Simulation summary

Formula & Space group & Method & Formation energy from the elements [eV/atom] \\
\hline
Zn$_{7}$In$_{16}$AlO$_{32}$ & P$\bar{4}$3m, cubic & r2SCANh & -1.81 \\